Computed values

aqueous cleavage of the Si-Si bond of SiH3-SiH3 (a cluster model of silicon) by water (helped by F⁻), extra explicit H2O: 3, etchant: 1 mol/L, pathway: direct, no adduct
functional: DLPNO-CCSD(T)/CBS//B3LYP-D4 plus ωB97M-V/SMD solvation
remark: this method missed its lab check; no saddle was found, so a constrained structure stands in for it
first-step activation free energy measured from the separated reactants (Si–O formation with Si–Si scission and H transfer, 25 °C): 109.4 kJ/mol

unsupported 6-cation-layer ZrO2 (110) slab cleaved from the tetragonal P42/nmc phase, symmetry-constrained bare slab at +1.5% biaxial strain, indexed to a 3.6 × 3.6 × 5.2 Å cell
functional: r2SCAN+rVV10
remark: not checked against measurements; keeps its phase only while its symmetry is held
surface energy (mean of both faces, relative to the equally strained crystal): 2.23 J m⁻²
energy relative to the unstrained bulk monoclinic (P21/c) phase: 710.8 meV per cation
excess energy over the most stable geometry identified for the same slab: 138 meV per cation
unsigned vacuum potential jump ΔV_vac between opposite faces: 0.00 eV

bare C54-TiSi2(001) slab, full inhibitor layer of butanal (bound by butanal → C4H7O* + H*), A = 1.57 nm², θ = 3.8 molecules nm⁻²
functional: r2SCAN+rVV10
remark: the slab has a lower form
work function φ: 3.72 eV

amorphous ternary oxide containing indium and zinc in a mole ratio of 1 to 2, Zn atom (bonded to 4 O; 3.69 Å from the defect) at an O vacancy holding one H (charge -1; as H on metal; the missing O was bonded to 1 In and 3 Zn; nearest metals In at 1.9 Å, Zn at 1.9 Å, Zn at 2.3 Å, Zn at 2.4 Å and Zn at 3.6 Å)
functional: HSE06 on r2SCAN geometries
remark: such values missed their lab check; a learned potential made the glass; it may ionize in a larger cell; metals trap two of the electrons, and in HSE06 such forms are almost never as stable as charge +1
⁶⁷Zn NMR quadrupolar coupling parameter C_Q: -20.7 MHz

reaction AlClBr2(g) → AlBr2(g) + Cl(g)
functional: CCSD(T)//ωB97X-D3(BJ)
remark: not checked against measurements
D_0: 4.90 eV

atomic Cl adlayer on the Ni/Si-terminated NiSi(010) surface (b < a < c), lateral cell area: 1.16 nm²
functional: rev-vdW-DF2
remark: not checked against measurements; at best metastable in rev-vdW-DF2
integral formation energy per adsorbate at 13.9 nm⁻², referred to gaseous Cl2: -1.09 eV

Al(iPr2AMD)(C2H5)2 adsorbed on NiAl(110) with mixed Al–Ni termination, iPr-amd: N,N'-diisopropylacetamidinate
functional: detailed balance with unit sticking on rev-vdW-DF2
remark: this method missed its lab check on binding energies
log10 of the desorption rate constant in s⁻¹ at 200 °C: 9.3
log10 of the desorption rate constant in s⁻¹ at 300 °C: 10.9
log10 of the desorption rate constant in s⁻¹ at 400 °C: 12.0

Mo(110) with one top-layer Mo atom replaced by Sc
functional: rev-vdW-DF2
z(Sc) − z(top atoms of clean surface): 0.37 Å
Sc off-centering distance: 0.37 Å
nearest Sc–Mo separation: 2.87 Å
Sc Bader charge: 1.19 e
largest atomic displacement in the host lattice: 0.12 Å

V_O filled by one H in amorphous In-Ga-O, In:Ga = 3:1, EF = CBM, chemical-potential references ½O2, ½H2
functional: HSE06 (relaxed in HSE06)
remark: a learned potential made the glass; not checked against measurements
standard deviation of the defect formation energy across sites (q = +1): 0.38 eV

pristine α-Al2O3(0001), surface Al atom (bonded to 3 O, and to Cl of the adsorbate; 0.2 Å above the adsorbate-free surface's top heavy atom; one of 2 alike) beside intact adsorbed SiH2Cl2, θ = 0.73 nm⁻²
functional: PBEsol ΔSCF on r2SCAN+rVV10 geometries
remark: its lab check passed, but had no case like this; its calibration, in a metal, may not carry over; at best metastable, as a reacted form is lower
Al 2p3/2 core ionization energy (relative to the vacuum level of the surface with no adsorbate, calibrated using one experimental peak): 78.77 eV

(100) ScF3 at the fivefold site, reaction Sc* + 3 F* + 3 HI(g) → Sc vacancy + ScI3(g) + 3 HF(g) at a top Sc atom (originally bonded to 5 F), A = 1.62 nm² per surface cell
functional: HSE06-D3(BJ)//r2SCAN+rVV10
remark: r2SCAN+rVV10 missed its lab check on which materials etch; the vacancy's form may be peculiar to r2SCAN+rVV10
overall reaction energy per atom removed: 6.18 eV

a-Si3N4 with 4.3 NH2/nm² and 4.3 NH/nm², reaction [C6H5O]* + MoO2Cl2 → Cl* + [C6H5O]MoO2Cl at a full inhibitor layer of phenol (bound by phenol → C6H5O* + H*; 1.7 per nm²), lateral cell area 1.16 nm², under 10 Pa of gas
functional: transition-state theory on optB88-vdW//r2SCAN+rVV10
remark: not checked against measurements; its edge-sharing tetrahedra may be unusually reactive; one patch of a glass that a learned potential made; the slab has a lower form; with estimated vibrations
common logarithm of the forward reaction rate coefficient (per second, from the adsorbed state) at 400 °C: -2.3

2H-MoSe2 in P63/mmc, Zr on Mo's site, with the pure elements as reservoirs
functional: rev-vdW-DF2 with HSE06 band edges
remark: not checked against measurements
defect formation energy at mid-gap: -1.16 eV
preferred defect charge q with the electron chemical potential at mid-gap: -2 e

P_Si defect 1.9 Å beneath the Co/Si-terminated (110) surface of CoSi2
functional: rev-vdW-DF2
remark: this method missed its lab check on pure metals
substitution energy E_sub with PH3 gas minus 3/2 H2 as the P reservoir and solid Si as the Si reservoir: -0.16 eV
segregation energy ΔE_seg referenced to a like site 3.8 Å beneath the surface (negative values favour this site): 0.04 eV

gas-phase DI channel e⁻ + SeOCl2 → 2e⁻ + SeOCl⁺ + Cl
functional: CCSD(T)//ωB97X-D3(BJ)
remark: not checked against measurements
thermochemical threshold Eth(0 K): 11.60 eV

adsorbate-free Rh (111) facet, Cl atom (bonded to Al, and to Rh of the surface) of intact adsorbed AlMeCl2, θ = 1.01 nm⁻²
functional: RPBE ΔSCF on r2SCAN+rVV10 geometries
remark: not checked against measurements
core-level Cl 2p3/2 binding-energy shift (relative to Cl bonded to Al in gaseous AlMeCl2, after adding the adsorbate-free surface's work function): -2.27 eV

hexagonal AlN (layered, sheets fixed flat) with an average In cation-site occupancy of 16.7% and the dopants limited to every second layer perpendicular to c, Al40In8N48 periodic cell, no epitaxial constraint, relaxed lattice
functional: PBEsol
remark: not checked against measurements
energy difference from the wurtzite phase, E − E_wurtzite: 299.0 meV per formula unit

In2O3 (amorphous), O atom (bonded to 3 In; 2.69 Å from the defect) at an O vacancy holding one H (charge +1; as H on metal; the missing O was bonded to 4 In; nearest metals In at 2.0 Å, In at 2.5 Å, In at 2.6 Å, In at 3.0 Å and In at 3.7 Å)
functional: LAK on r2SCAN geometries
remark: such values missed their lab check; a learned potential made the glass
¹⁷O quadrupole coupling C_Q (eQV_zz/h): 6.05 MHz

monoclinic HfO2 in P21/c, P on O's site, on the O site with 3 Hf neighbours at a mean 2.08 Å, net spin 0 μB at charge +7 and 1 μB at charge +6
functional: HISS
remark: it has rearranged away from the named sites; one charge is never the lowest (negative U); an unsure charge correction; such values missed their lab check
E(q = +7, Req of q = +6) − E(q = +7, Req of q = +7): 2.57 eV
Huang–Rhys factor in charge state +7, starting from the geometry of charge state +6: 68
accepting-mode phonon energy ħΩ for charge state +7, along the +7/+6 configuration coordinate: 35 meV
E(q = +6, Req of q = +7) − E(q = +6, Req of q = +6): 1.62 eV
Huang–Rhys factor in charge state +6, starting from the geometry of charge state +7: 36
accepting-mode phonon energy ħΩ for charge state +6, along the +7/+6 configuration coordinate: 42 meV

gaseous TiCpBr, name: bromo(cyclopentadienyl)titanium
functional: r2SCAN-D4//ωB97X-D3(BJ)
remark: not checked against measurements
vertical IE: 6.82 eV
adiabatic ionisation potential (AIP): 6.75 eV
electron affinity at the fixed neutral geometry: 0.72 eV

zinc blende Al0.67Sc0.33N with Ga on 25% of the cation sites, stress-free, one quasi-random Al20Sc16Ga12N48 cell
functional: PBEsol
cell parameter a: 4.563 Å

bare RuAl(110) following bromine adsorption, 4.0 × 10¹⁴ cm⁻² Br added, removal of one surface atom as AlBr3(g), A = 1.00 nm² per surface cell
functional: RPBE//r2SCAN+rVV10
remark: not checked against measurements; an upper bound; r2SCAN+rVV10's magnetism here may be an artefact
E_removal (easiest site found, any ligands from the surface): 3.70 eV

amorphous SiO2 with 4.1 OH per nm², reaction O-H* + RuCp2 → O-Ru(C5H5)* + CpH (RuCp2 = bis(cyclopentadienyl)ruthenium) at a full inhibitor layer of trimethoxy(propyl)silane (bound by Si(nPr)(OMe)3 + H* → SiC5H13O2* + CH4O; 2.8 per nm²), less one molecule per cell,, 1.45 nm² cell
functional: optB88-vdW//r2SCAN+rVV10
remark: not checked against measurements; one patch of a glass that a learned potential made; the slab has a lower form
apparent activation energy relative to the separated reactants: 1.44 eV
activation energy from the adsorbed state: 2.41 eV
shift of the transition-state energy by the inhibitor, inhibited less uninhibited surface, each at its best site: 1.19 eV
reaction energy with the products still adsorbed, referenced to the separated reactants: 0.55 eV
overall reaction energy, separated reactants to separated products: 1.64 eV

dissociation of adsorbed AlHCl2 into adsorbed AlCl2 and H on the Al/Sc-terminated Al3Sc(111) surface
functional: optB88-vdW//rev-vdW-DF2
remark: the same calculation in rev-vdW-DF2 missed its lab check
activation energy (Ea) relative to the adsorbed reactant state: 0.10 eV
Ea,app (from the gas-phase reactant): -1.63 eV

Hf1 O4 Zr1 in P21, B interstitial defect (B_i), ordered alloy
functional: DD-RSH-CAM
remark: a lower state may be missing; a further charge may be stable; this method missed its lab check
max. stable charge state q: 3 e
minimum stable charge q_min: -1 e

NiSi2, B step (close-packed, with a triangular microfacet) on the (111) surface, fluorite structure, unreconstructed, terrace ending in a whole Si-Ni-Si layer, one layer high, from the vicinal (553) surface with terraces 14.3 Å wide, second lowest-energy edge termination in PBEsol at midway chemical potentials, whose least coordinated atom is Ni with 4 neighbours, with 1 fewer Si atom per period than the crystal and its terraces would have, mean over the Ni atoms with 7 neighbours within 2.80 Å
functional: PBEsol
displacement u⊥ from the bulk lattice site (normal to the vicinal plane, positive outwards): -0.01 Å
mean signed deviation of bond lengths from their bulk values: -0.6 %
centre of gravity of the occupied d states referenced to the Fermi energy: -3.26 eV

gas-phase ion-pair formation e⁻ + Ir(EtCp)(CO)2 → Ir(CO)2⁻ + EtCp⁺ + e⁻
functional: r2SCAN-D4//ωB97X-D3(BJ)
remark: not checked against measurements; a ground state's spin is unsure
thermochemical threshold Eth(0 K): 9.58 eV

the gas-phase ligand exchange Pt(acac)2 + AlCl3 → Pt(acac)Cl + Al(acac)Cl2, acac: acetylacetonate
functional: ωB97X-D3(BJ)
entropy change of the reaction at 298 K and 1 bar: 51.5 J/(mol K)
ZPE correction to ΔH_rxn: -5.8 kJ/mol

rutile TiO2, epitaxial (001) film, +2% in-plane biaxial strain, I-4 symmetry
functional: LDA
remark: not checked against measurements; its symmetry isn't settled
strain energy referenced to the fully relaxed, stress-free cell: 28.7 meV per formula unit
average in-plane normal stress (positive in tension): 6.9 GPa

amorphous mixed oxide of indium, gallium and zinc in the atomic proportions 1:1:2, Zn atom (bonded to 4 O; 3.44 Å from the defect) at an O vacancy (charge +2; the missing O was bonded to 1 In and 3 Zn; nearest metals In at 2.1 Å, Zn at 2.3 Å, Zn at 2.5 Å, Zn at 2.8 Å and Ga at 3.4 Å)
functional: HSE06 on r2SCAN geometries
remark: such values missed their lab check; a learned potential made the glass
⁶⁷Zn NMR quadrupolar coupling parameter C_Q: 10.4 MHz

polar orthorhombic (Pca21) Hf0.5Zr0.5O2 with Ca on 3.12% of the cation sites and compensating vacancies on 1.56% of the O sites, stress-free, one Zr16Hf15CaO63 SQS, most favourable unconstrained ferroelectric reversal path identified in a cell of 32 f.u.
functional: PBEsol
remark: not checked against measurements
ferroelectric switching barrier: 41.0 meV per formula unit

zinc-blende GaSb in F-43m, C on Sb's site, charge -1, no free-carrier scattering, 1e20 defects/cm³
functional: HSE06 (partly with r2SCAN force constants) + T-matrix and Boltzmann transport
remark: the same calculation in r2SCAN missed its lab check on dopants that give free carriers; the defect's scattering is probably a little low
lattice thermal conductivity at 300 K with defect scattering from force-constant changes only: 28.5 W m⁻¹ K⁻¹